DFT results

With DFT (r2SCAN), we obtain for rhombohedral Pt<sub>6</sub>SnPb<sub>5</sub> (R32) (-1.5% (0001) biaxial strain) a cell parameter a of 7.319 angstrom, a unit-cell edge length c of 16.71 angstrom, a ρ<sub>calc</sub> of 14.95 g/cm^3, an average distance from each atom to its closest neighbor of 2.756 angstrom, a shortest Pb–neighbor distance in the first coordination shell of 2.767 angstrom and a distance from Pb to its farthest first-shell neighbor of 2.879 angstrom.
Calculations on tetragonal YNbGe (P4/nmm) with OFR2 yield a N(E) within ~0.2 eV of E<sub>F</sub> of 1.054 states/eV per atom.
Calculations on monoclinic TaSnSe<sub>4</sub> (P2/m) with HISS yield a computed band gap of 0.0 eV.
With DFT (r2SCAN), we obtain for SiGe7 (P-4m2) a computed band gap of 0.5 eV.
Calculations on tetragonal Sc<sub>6</sub>ZnGeN<sub>8</sub> (P-42m) with DFT (r2SCAN) yield a cell parameter a of 4.805 angstrom, a unit-cell edge length c of 9.502 angstrom, a ρ<sub>calc</sub> of 3.935 g/cm^3 and an average distance from each atom to its closest neighbor of 2.010 angstrom.
Calculations on Al2SSe2 (I41md) with DFT-PBEsol yield a C33 of 44.82 GPa, a C44 of 17.48 GPa, a highest Γ-point phonon frequency of the simulation cell of 496.5 cm^-1, a Poisson's ratio (Hill) of 0.302, a polycrystalline P-wave velocity of 3.839 km/s and a shear sound speed (polycrystalline) of 2.044 km/s.
With hybrid DFT (HSE06), we obtain for orthorhombic ordered RbAl<sub>0.25</sub>Ga<sub>0.75</sub>Si<sub>0.5</sub>Ge<sub>0.5</sub> (Imm2) (+1.6% strain applied along the [001] axis) a computed smallest valence-to-conduction band gap at the same k-point of 0.625 eV.
Calculations on CdMgSTe (Pmm2) (-0.75% biaxial strain in the (100) plane) with DFT (LDA) yield a strain energy per atom of 0.800 meV per atom and an average in-plane stress (tensile positive) of -0.605 GPa.